hydroxylated alpha-Al$_2$O$_3$ (0001) carrying 15.3 × 10¹⁴ bridging OH/cm², band of the O-H stretch of hydrogen-bonded OH bonded to two Al (the lower in wavenumber of 2 such; one mode per cell) at the reacting site after the step O-H* + Si(nPr)Cl3 → O-Si(nPr)Cl2* + HCl, 1.4 nm² cell | rev-vdW-DF2 (remark: the product may have lower forms) | mean internuclear distance r of the bonds taking part in the stretch: 0.976 Å
second intermediate (INT2) in Si-N bond cleavage by OH⁻(aq) in silicon nitride represented by the cluster Si(NH$_2$)$_2$F-NHSiH$_3$, 6 further explicit waters, etchant at 1 mol/L, associative path; at this point: adduct | B3LYP-D4/C-PCM | length of the Si–N bond to the leaving group: 2.068 Å | internuclear separation R(Si–O) of the new bond: 1.661 Å | angle subtended at the central atom by the added group and the leaving group: 85 degrees